Simulation summary

When Hf3ZrC2N2 (C2/m) is calculated with TM, the electronic DOS in a window of about ±0.2 eV centered on the Fermi energy is 0.235 states/eV per atom.
When a P-on-Se substitution (P_Se) (site 5 of 5) in Mg2Cd4Se5Te (P1) (1 in 20) is calculated with MACE-MPA-0 (machine-learned potential), the energy of substitution is 1.36 eV.
When an Al-on-Ga substitution (Al_Ga) in La-Ni-Ga compound La3Ni4Ga2 (C2/m) (1 in 6) is calculated with r2SCAN+SOC, the energy of substitution is 0.13 eV.
We ran vdW-DF-cx on a Te-on-Se substitution (Te_Se) (site 2 of 2) in Ti3S4Se2 (P3m1) (1 in 8) (remark: doubtful: it includes the strain energy of another functional's geometry) and found that its energy of substitution is 0.63 eV.